Within RPBE, TaWMoP3 (tantalum tungsten molybdenum phosphide) (space group P-6m2) (P-6m2 atomic arrangement with 14% mixed pairs) (remark: doubtful: it includes the strain energy of another functional's geometry) is found to have a ΔEf of -0.60 eV/atom. Within revPBE, InYO3 (indium yttrium oxide) (space group P3m1) is found to have a ΔEf of -2.27 eV/atom. ZnCdNi4O8 (zinc cadmium nickel oxide) (space group F-43m) was studied in DFT (PBE) (remark: doubtful: it includes the strain energy of another functional's geometry), where its ΔEf equals -0.87 eV/atom. LaZn3Si2 (space group P6/mmm) was studied in PET-OMAD-S (machine-learned potential), where its ΔEf equals -0.21 eV/atom. Within PET-OMat-S (machine-learned potential), Mn6FeNi (space group Pm-3) is found to have a ΔEf of 0.01 eV/atom. Within SCAN, AgZnH2 (silver zinc hydride) (space group P4/mmm) is found to have a ΔEf of 0.50 eV/atom. Zn3As2 (trizinc diarsenide) (space group Pn-3m) was studied in PET-MAD-S 1.6 (machine-learned potential), where its ΔEf equals -0.06 eV/atom. Experiment gives Zn3As2 (phase not stated) a formation enthalpy of -32 kcal/mol (298 K). GaAl4As5 (gallium aluminum arsenide) (space group I-4) was studied in PET-OMAD-S+D3(BJ) (machine-learned potential), where its ΔEf equals -0.34 eV/atom. Within DFT (PBE), the W-Ta compound W2Ta (space group I4/mmm) (remark: doubtful: it includes the strain energy of another functional's geometry) is found to have a ΔEf of -0.10 eV/atom. Within optB88-vdW, BiSb3Se2Te4 (space group R3m) (remark: doubtful: it includes the strain energy of another functional's geometry) is found to have a ΔEf of -0.21 eV/atom. SnSi3O8 (space group C2) was studied in DFT (PBE) (remark: doubtful: it includes the strain energy of another functional's geometry), where its ΔEf equals -2.34 eV/atom. Au2Al (space group P63/mmc) was studied in DFT (LDA) (remark: doubtful: it includes the strain energy of another functional's geometry), where its ΔEf equals -0.31 eV/atom. In experiments on Au2Al (γ), the formation enthalpy is -104.7 kJ/mol.